First-principles data

gaseous BaH2 (name: barium dihydride) was studied in binary-encounter-Bethe (BEB) theory on G0W0 levels//ωB97X-D3(BJ) (remark: not checked against measurements; too low, as an outer core shell is left out), where its electron-impact total ionization cross section (TICS) at 8 eV equals 0.654 Å², its electron-impact total ionization cross section (TICS) at 10 eV equals 2.64 Å², its electron-impact total ionization cross section (TICS) at 12 eV equals 4.26 Å², its electron-impact total ionization cross section (TICS) at 15 eV equals 5.96 Å², its electron-impact total ionization cross section (TICS) at 20 eV equals 7.53 Å² and its electron-impact total ionization cross section (TICS) at 30 eV equals 8.51 Å².
gaseous V(NH2)3 (name: triamidovanadium) was studied in binary-encounter-Bethe (BEB) theory on G0W0 levels//ωB97X-D3(BJ) (remark: not checked against measurements), where its electron-impact total ionization cross section (TICS) at 8 eV equals 0.00647 Å², its electron-impact total ionization cross section (TICS) at 10 eV equals 0.415 Å², its electron-impact total ionization cross section (TICS) at 12 eV equals 1.37 Å², its electron-impact total ionization cross section (TICS) at 15 eV equals 3.01 Å², its electron-impact total ionization cross section (TICS) at 20 eV equals 5.85 Å² and its electron-impact total ionization cross section (TICS) at 30 eV equals 9.63 Å².
gaseous AlMe(nBu) (name: butyl(methyl)aluminium) was studied in binary-encounter-Bethe (BEB) theory on G0W0 levels//ωB97X-D3(BJ) (remark: not checked against measurements), where its electron-impact total ionization cross section (TICS) at 8 eV equals 0.233 Å², its electron-impact total ionization cross section (TICS) at 10 eV equals 0.753 Å², its electron-impact total ionization cross section (TICS) at 12 eV equals 1.49 Å², its electron-impact total ionization cross section (TICS) at 15 eV equals 3.74 Å², its electron-impact total ionization cross section (TICS) at 20 eV equals 8.20 Å² and its electron-impact total ionization cross section (TICS) at 30 eV equals 14.2 Å².
Within binary-encounter-Bethe (BEB) theory on G0W0 levels//ωB97X-D3(BJ), gaseous ZnEt2(PMe3) (name: diethyl(trimethylphosphine)zinc) (remark: not checked against measurements) is found to have an electron-impact total ionization cross section (TICS) at 8 eV of 0.0214 Å², an electron-impact total ionization cross section (TICS) at 10 eV of 0.746 Å², an electron-impact total ionization cross section (TICS) at 12 eV of 1.71 Å², an electron-impact total ionization cross section (TICS) at 15 eV of 4.76 Å², an electron-impact total ionization cross section (TICS) at 20 eV of 11.0 Å² and an electron-impact total ionization cross section (TICS) at 30 eV of 19.8 Å².
gaseous Mo(CO)4(N2) (name: tetracarbonyl(dinitrogen)molybdenum) was studied in binary-encounter-Bethe (BEB) theory on G0W0 levels//ωB97X-D3(BJ) (remark: not checked against measurements), where its electron-impact total ionization cross section (TICS) at 8 eV equals 0.00544 Å², its electron-impact total ionization cross section (TICS) at 10 eV equals 1.00 Å², its electron-impact total ionization cross section (TICS) at 12 eV equals 1.99 Å², its electron-impact total ionization cross section (TICS) at 15 eV equals 3.32 Å², its electron-impact total ionization cross section (TICS) at 20 eV equals 7.15 Å² and its electron-impact total ionization cross section (TICS) at 30 eV equals 13.6 Å².
Within binary-encounter-Bethe (BEB) theory on Hartree-Fock orbitals with an ωB97M-V threshold, gaseous Mg(SiMe3)2 (name: bis(trimethylsilyl)magnesium) (remark: not checked against measurements) is found to have an electron-impact total ionization cross section (TICS) at 8 eV of 0.359 Å², an electron-impact total ionization cross section (TICS) at 10 eV of 1.34 Å², an electron-impact total ionization cross section (TICS) at 12 eV of 2.83 Å², an electron-impact total ionization cross section (TICS) at 15 eV of 5.78 Å², an electron-impact total ionization cross section (TICS) at 20 eV of 12.7 Å² and an electron-impact total ionization cross section (TICS) at 30 eV of 21.5 Å².
gaseous Cu(nacnac)(CO) (name: carbonyl(N,N'-dimethyl-2,4-pentanediiminato)copper) was studied in binary-encounter-Bethe (BEB) theory on G0W0 levels//ωB97X-D3(BJ) (remark: not checked against measurements), where its electron-impact total ionization cross section (TICS) at 8 eV equals 0.303 Å², its electron-impact total ionization cross section (TICS) at 10 eV equals 1.12 Å², its electron-impact total ionization cross section (TICS) at 12 eV equals 2.25 Å², its electron-impact total ionization cross section (TICS) at 15 eV equals 4.68 Å², its electron-impact total ionization cross section (TICS) at 20 eV equals 10.6 Å² and its electron-impact total ionization cross section (TICS) at 30 eV equals 19.6 Å².
Within binary-encounter-Bethe (BEB) theory on G0W0 levels//ωB97X-D3(BJ), gaseous SnMe3(NEt2) (name: (diethylamido)trimethyltin) (remark: not checked against measurements) is found to have an electron-impact total ionization cross section (TICS) at 8 eV of 0.0372 Å², an electron-impact total ionization cross section (TICS) at 10 eV of 0.436 Å², an electron-impact total ionization cross section (TICS) at 12 eV of 1.49 Å², an electron-impact total ionization cross section (TICS) at 15 eV of 4.40 Å², an electron-impact total ionization cross section (TICS) at 20 eV of 11.1 Å² and an electron-impact total ionization cross section (TICS) at 30 eV of 20.5 Å².
gaseous Mo(MeCp)(CO)(NO) (name: carbonyl(methylcyclopentadienyl)(nitrosyl)molybdenum) was studied in binary-encounter-Bethe (BEB) theory on G0W0 levels//ωB97X-D3(BJ) (remark: not checked against measurements), where its electron-impact total ionization cross section (TICS) at 8 eV equals 0.218 Å², its electron-impact total ionization cross section (TICS) at 10 eV equals 1.40 Å², its electron-impact total ionization cross section (TICS) at 12 eV equals 2.96 Å², its electron-impact total ionization cross section (TICS) at 15 eV equals 5.50 Å², its electron-impact total ionization cross section (TICS) at 20 eV equals 11.1 Å² and its electron-impact total ionization cross section (TICS) at 30 eV equals 19.3 Å².
Within binary-encounter-Bethe (BEB) theory on Hartree-Fock orbitals with an ωB97M-V threshold, gaseous FeCpMe(CO)2 (name: dicarbonyl(cyclopentadienyl)(methyl)iron) (remark: not checked against measurements) is found to have an electron-impact total ionization cross section (TICS) at 8 eV of 0.0387 Å², an electron-impact total ionization cross section (TICS) at 10 eV of 0.394 Å², an electron-impact total ionization cross section (TICS) at 12 eV of 1.34 Å², an electron-impact total ionization cross section (TICS) at 15 eV of 2.82 Å², an electron-impact total ionization cross section (TICS) at 20 eV of 6.35 Å² and an electron-impact total ionization cross section (TICS) at 30 eV of 12.8 Å².
gaseous Rh(C5Me5)(C2H4) (name: (ethylene)(pentamethylcyclopentadienyl)rhodium) was studied in binary-encounter-Bethe (BEB) theory on G0W0 levels//ωB97X-D3(BJ) (remark: not checked against measurements), where its electron-impact total ionization cross section (TICS) at 8 eV equals 0.640 Å², its electron-impact total ionization cross section (TICS) at 10 eV equals 2.39 Å², its electron-impact total ionization cross section (TICS) at 12 eV equals 4.54 Å², its electron-impact total ionization cross section (TICS) at 15 eV equals 9.00 Å², its electron-impact total ionization cross section (TICS) at 20 eV equals 18.0 Å² and its electron-impact total ionization cross section (TICS) at 30 eV equals 30.5 Å².
Within binary-encounter-Bethe (BEB) theory on Hartree-Fock orbitals with an ωB97M-V threshold, gaseous Ge(NH2)(dmamp) (name: amido(1-dimethylamino-2-methyl-2-propoxo)germanium) (remark: not checked against measurements) is found to have an electron-impact total ionization cross section (TICS) at 8 eV of 0.0987 Å², an electron-impact total ionization cross section (TICS) at 10 eV of 0.664 Å², an electron-impact total ionization cross section (TICS) at 12 eV of 1.45 Å², an electron-impact total ionization cross section (TICS) at 15 eV of 3.39 Å², an electron-impact total ionization cross section (TICS) at 20 eV of 8.38 Å² and an electron-impact total ionization cross section (TICS) at 30 eV of 16.3 Å².